Simulation summary

At the HSE06 hybrid DFT level, Hf incorporated on the Ti sublattice in orthorhombic Zr₂TiSiO₈ (Cmm2, No. 35) (1 of 4 replaced) shows a theoretical largest gap near EF of 3.901 eV and a theoretical gap between the highest occupied and lowest unoccupied levels of 3.901 eV.
At the DFT-LDA level, tetragonal AgCuAl (I4mm, No. 107) shows a density of states within about 0.2 eV of the Fermi energy of 0.231 states/eV per atom and an average Fermi velocity of 10.83 10⁵ m/s.
At the r2SCAN meta-GGA level, tetragonal ZrTaSi(100) (P4/nmm, No. 129) (d_slab = 9.5 Å) shows a mean nearest-neighbour (NN) spacing of 2.712 Å, a slab thickness between the outermost nuclei of 7.717 Å and a smallest interatomic separation of 2.663 Å.
At the r2SCAN+rVV10 level, SrAgVTe3 (P21/m) shows a density of states within about 0.4 eV of the Fermi energy of 0.508 states/eV per atom, a spin polarization around the Fermi energy of 75.75 % and a highest spin moment of any atom of 2.299 Bohr magnetons.
At the DFT (PBEsol) level, monoclinic Sc₅GaN₆ (C2/m, No. 12) shows a minimum optical phonon frequency ω_min at the Γ point (imaginary modes negative) of 129.7 1/cm.
According to optPBE-vdW, a neutral missing H atom in trigonal K₂MgCoH₆ (P-3, No. 147) (30-atom supercell, referenced to the pure elements) (remark: doubtful: it includes the strain energy of another functional's geometry) has a defect formation energy of 0.38 eV.
At the DFT (PBEsol) level, orthorhombic PtNi₄CuAl₄(010) (Amm2, No. 38) (d_slab = 3.8 Å) shows a density of states within about 0.2 eV of the Fermi energy of 0.664 states/eV per atom.
According to MS-PBEl, K incorporated on the Sc sublattice in monoclinic wolframite ScNbO₄ (1 of 8 replaced) has a net spin magnetic moment per cell of 1.999 Bohr magnetons and a highest spin moment of any atom of 0.428 Bohr magnetons.
At the r2SCAN meta-GGA level, S incorporated on the P sublattice (site 2 of 3) in monoclinic Al₆AsP₅ (Cm, No. 8) (1 of 15 replaced) shows a unit-cell parameter a of 6.716 Å, a b of 11.69 Å, a lattice parameter c of 6.714 Å, a mean dopant-site bond length (CN = 4) of 2.437 Å and a relative change in volume per atom of -0.542 %.
According to r2SCAN meta-GGA, monoclinic ZrPS (C2/m, No. 12) has a density of states within about 0.4 eV of the Fermi energy of 0.164 states/eV per atom.
According to HSE06 hybrid DFT, Al incorporated on the Si sublattice in rhombohedral Mg₂Pd₃Si (R-3m, No. 166) (1 of 4 replaced) has a substitution energy of 0.06 eV.
According to HSE06 hybrid DFT, a neutral Al-on-Ga antisite defect (next to 1 As and 3 P) in rhombohedral Ga₃Al₄P₆As (R3m, No. 160) (42-atom supercell, referenced to the pure elements) (remark: doubtful: it includes the strain energy of another functional's geometry) has a defect formation energy of -0.41 eV.
At the r2SCAN meta-GGA level, rhombohedral Mg₄Pt₂PdAg(11-20) (R-3m, No. 166) (d_slab = 11.2 Å) shows a surface energy of 1.17 J m-2.
At the r2SCAN+D3(BJ) level, orthorhombic Ca₂CdO₃ (Immm, No. 71) shows a ΔEf of -2.65 eV atom⁻¹.
According to PET-OMat-S (machine-learned potential), Cd incorporated on the Ag sublattice in tetragonal W₄Ag (I4/m, No. 87) (1 of 5 replaced) has a substitution energy of -0.12 eV.
At the DFT (PBEsol) level, YAgSi (Pnma) shows a ΔEf of -0.67 eV atom⁻¹.